Relaxed structures from a DFT study of an ordered monolayer of the aminosilane C14H16F17NSi (O-H* + R-SiMe2(NMe2) → O-SiMe2R* + HNMe2, R = 1H,1H,2H,2H-perfluorodecyl) on hydroxylated monoclinic HfO2(-111), with 2.3 terminal OH and 2.3 bridging OH per nm²; 2.29 molecules per nm², 1 per cell

They can include metastable forms, forms that only their symmetry keeps from distorting, and reference structures, such as a clean host or a free molecule. Many lattices were held, and may come from another functional. Learned potentials proposed many of the starting structures, and made any amorphous part.

A slab (12 C, 17 F, 13 H, 12 Hf, 26 O and 1 Si atoms), relaxed in rev-vdW-DF2 with the first 15 atoms held:
81
Lattice="6.2653 3.6776 0 -5.6051 3.6776 0 0 0 48" pbc="T T F"
H 0.147 4.444 1
O 0.931 4.414 1.553
H 1.708 5.996 1.786
O -4.044 3.063 2.193
O 4.985 4.115 2.716
O -1.425 4.201 2.89
O 1.743 1.993 3.307
Hf -2.37 2.307 3.262
Hf 3.756 2.563 3.466
Hf 0.655 3.842 3.483
O 2.648 4.372 3.526
Hf 0.508 0.409 3.786
O 0.212 5.793 4.186
O -0.556 2.245 4.377
O -3.368 3.201 4.727
O 3.7 2.775 5.441
O 1.011 3.831 5.791
O 0.205 0.296 5.946
Hf -0.116 5.657 6.3
Hf -0.268 2.281 6.548
O -1.385 4.091 6.612
O -2.245 1.679 6.687
Hf -3.361 3.489 6.756
Hf 2.755 3.792 7.003
O 1.771 1.795 7.354
O 1.627 5.622 7.523
O 4.55 2.998 7.866
O -0.267 2.559 8.579
O -3.078 3.527 8.922
O 2.417 3.651 9.108
Hf 1.463 1.679 9.508
Hf 4.493 3.206 9.836
O -0.004 5.067 9.779
Hf 1.99 5.602 9.822
O -5.356 3.768 10.038
Hf -1.268 3.471 10.05
O -2.18 1.571 10.336
O -2.354 5.325 10.564
O 0.425 2.712 11.128
H 0.953 3.48 11.503
O 1.826 5.013 11.768
H 5.053 4.049 12.519
H 3.727 2.812 12.554
H -1.617 3.115 12.743
H -3.243 3.901 12.735
C 4.134 3.718 13.039
Si 2.833 5.093 13.09
C -2.624 3.118 13.206
H 0.812 2.948 14.009
H 4.441 3.409 14.052
H -2.464 3.416 14.256
H 0.86 5.455 14.54
C 1.767 4.831 14.629
C 1.389 3.362 14.856
H 2.292 2.74 14.97
F -0.732 1.271 15.49
H 2.324 5.205 15.506
F -0.649 3.853 15.99
C 0.552 3.171 16.104
F 1.34 0.92 16.214
C 0.213 1.679 16.406
F 1.195 3.673 17.218
F 0.216 6.44 17.224
F 3.915 3.86 17.526
C -0.323 1.393 17.845
C 5.191 3.702 17.989
F -1.189 2.384 18.199
F -1.727 5.017 18.618
F 0.741 1.399 18.701
C 5.145 3.185 19.47
C -1.584 5.796 19.731
F 0.754 6.313 19.759
F 2.85 2.778 19.959
F 4.93 4.244 20.304
F -2.913 3.209 20.405
F -0.254 4.022 20.625
C -1.276 4.866 20.951
C -2.466 3.973 21.426
F -3.488 4.718 21.9
F -0.894 5.647 22.007
F -2.029 3.163 22.417

A slab (12 C, 17 F, 13 H, 12 Hf, 26 O and 1 Si atoms), relaxed in rev-vdW-DF2 with the first 15 atoms held:
81
Lattice="6.2653 3.6776 0 -5.6051 3.6776 0 0 0 48" pbc="T T F"
H 0.147 4.444 1
O 0.931 4.414 1.553
H 1.708 5.996 1.786
O -4.044 3.063 2.193
O 4.985 4.115 2.716
O -1.425 4.201 2.89
O 1.743 1.993 3.307
Hf -2.37 2.307 3.262
Hf 3.756 2.563 3.466
Hf 0.655 3.842 3.483
O 2.648 4.372 3.526
Hf 0.508 0.409 3.786
O 0.212 5.793 4.186
O -0.556 2.245 4.377
O -3.368 3.201 4.727
O 3.697 2.769 5.44
O 1.009 3.827 5.792
O 0.206 0.296 5.946
Hf -0.118 5.657 6.304
Hf -0.268 2.277 6.548
O -1.382 4.089 6.627
O -2.245 1.68 6.68
Hf -3.36 3.488 6.754
Hf 2.753 3.792 7.001
O 1.776 1.793 7.359
O 1.631 5.623 7.516
O 4.546 3.009 7.86
O -0.271 2.525 8.582
O -3.076 3.524 8.926
O 2.412 3.644 9.114
Hf 1.469 1.672 9.511
O -0.019 5.054 9.718
Hf 4.491 3.201 9.835
Hf 1.988 5.596 9.819
Hf -1.266 3.462 10.038
O -5.357 3.762 10.029
O -2.191 1.559 10.366
O -2.349 5.324 10.585
O 0.417 2.716 11.134
H 0.947 3.473 11.518
O 1.716 5.127 11.76
H 5.334 3.961 12.524
H -3.559 4.402 12.672
H -0.994 5.993 12.714
C -0.258 6.71 13.126
H -2.466 3.096 13.24
Si 1.469 5.95 13.176
C -3.454 3.57 13.388
H 0.186 3.184 14.01
H 4.988 3.304 14.131
H -3.467 4.001 14.403
H 2.487 4.128 14.49
C 1.589 4.757 14.629
C 0.357 3.874 14.854
H -0.558 4.482 14.975
F -1.229 1.598 15.346
H 1.773 5.366 15.531
F 1.564 2.143 15.974
C 0.507 3.038 16.109
C -0.754 2.208 16.484
F -1.723 3.069 16.927
F -5.544 3.695 16.938
F 0.791 3.836 17.193
F 3.454 4.221 17.385
C -0.507 1.1 17.565
F -1.103 5.626 18.032
C 4.463 4.304 18.3
F 0.358 1.572 18.5
C 4.619 2.908 18.994
F -2.13 1.555 19.244
F -2.894 4.212 19.389
F 0.255 6.501 19.557
F 2.348 3.151 19.699
C 3.546 2.644 20.11
C -2.248 4.802 20.431
F -1.017 4.223 20.582
F 3.932 3.294 21.248
F 1.341 1.47 21.682
C -3.078 4.497 21.719
F -3.314 3.167 21.774
F -2.41 4.863 22.832

A slab (12 C, 17 F, 13 H, 12 Hf, 26 O and 1 Si atoms), relaxed in rev-vdW-DF2 with the first 15 atoms held:
81
Lattice="6.2653 3.6776 0 -5.6051 3.6776 0 0 0 48" pbc="T T F"
H 0.147 4.444 1
O 0.931 4.414 1.553
H 1.708 5.996 1.786
O -4.044 3.063 2.193
O 4.985 4.115 2.716
O -1.425 4.201 2.89
O 1.743 1.993 3.307
Hf -2.37 2.307 3.262
Hf 3.756 2.563 3.466
Hf 0.655 3.842 3.483
O 2.648 4.372 3.526
Hf 0.508 0.409 3.786
O 0.212 5.793 4.186
O -0.556 2.245 4.377
O -3.368 3.201 4.727
O 3.699 2.773 5.441
O 1.011 3.828 5.792
O 0.207 0.297 5.945
Hf -0.116 5.657 6.303
Hf -0.265 2.278 6.548
O -1.381 4.089 6.622
O -2.244 1.679 6.683
Hf -3.36 3.488 6.754
Hf 2.755 3.793 7.004
O 1.778 1.793 7.358
O 1.631 5.624 7.517
O 4.544 3.004 7.862
O -0.265 2.536 8.579
O -3.071 3.525 8.925
O 2.416 3.647 9.12
Hf 1.475 1.673 9.511
O -0.014 5.058 9.736
Hf 4.492 3.2 9.836
Hf 1.993 5.606 9.826
Hf -1.263 3.46 10.039
O -5.36 3.77 10.017
O -2.181 1.558 10.365
O -2.348 5.318 10.597
O 0.424 2.715 11.128
H 0.958 3.467 11.503
O 1.746 5.188 11.767
H 5.345 3.787 12.641
H -1.084 5.878 12.89
H -3.563 4.17 13.21
Si 1.398 5.729 13.29
C -0.298 6.554 13.272
H 1.112 3.343 13.648
H -2.546 2.788 13.737
C -3.541 3.258 13.835
H 4.993 3.212 14.274
C 1.382 4.154 14.349
H 2.413 3.935 14.676
H -3.666 3.573 14.884
F -0.282 1.892 14.956
H -0.578 4.48 15.292
C 0.423 4.094 15.547
C 0.245 2.657 15.995
F 1.464 2.095 16.323
H 0.793 4.678 16.406
F 4.106 4.318 16.624
F -1.86 3.161 16.984
F -0.075 0.123 17.188
C -0.709 2.447 17.204
C -1.123 0.954 17.466
F -0.105 2.948 18.327
F -1.248 5.762 18.257
F 2.561 3.316 18.707
C 4.683 4.355 18.938
C 3.842 3.042 19.086
F -2.351 1.722 19.363
F -0.474 0.583 19.727
F -3.164 4.391 19.686
C 3.824 2.467 20.546
C -2.982 5.169 20.795
F -0.608 5.483 20.766
F 1.501 2.234 21.012
F 3.728 3.501 21.433
F -1.837 3.301 21.795
C -2.81 4.21 22.015
F -3.974 3.553 22.215
F -2.51 4.918 23.129
